Computed values

compound & system & theory & remark & ¹⁷O NMR quadrupolar coupling parameter C_Q [MHz] \\
\hline
InGaZnO4 (amorphous, low density, 5.24 g/cm³) & O atom (bonded to 2 In, 1 Ga and 1 Zn; to 1 In, 1 Ga and 1 Zn without the defect; 3.75 Å from the defect) at interstitial H (charge -1; as a hydroxyl; nearest metals Zn at 2.5 Å, Ga at 2.5 Å, In at 2.6 Å, In at 2.7 Å and Zn at 3.0 Å) & HSE06 on r²SCAN geometries & such values missed their lab check; a learned potential made the glass; metals trap two of the electrons, and in HSE06 such forms are almost never as stable as charge +1; includes a lasting rearrangement of the glass & -2.98 \\